Computed values

Q: What does r²SCAN+U give for BaF8Sr2V (P2/m)?
A: The Ba 5p orbital occupancy per atom is 5.9, the barium 5p band centre (filled states only, valence band top at zero) is -12.94 eV, the V 3d orbital occupancy per atom is 3.3, the vanadium 3d band centre (filled states only, valence band top at zero) is -0.67 eV, the F 2p orbital occupancy per atom is 5.7 and the fluorine 2p band centre (filled states only, valence band top at zero) is -5.69 eV.

Task: estimate the DFT (r2SCAN) result for Ge2IrRh (Pmn2_1) (remark: metallic, and in good metals electrons carry most of the heat).
Answer: B/G ratio 2.66, longitudinal wave velocity 4.72 km s⁻¹, shear wave velocity 2.36 km s⁻¹, average sound speed v_avg 2.65 km s⁻¹, Debye characteristic temperature 317 K and glass limit of κ_lat 0.85 W/m-K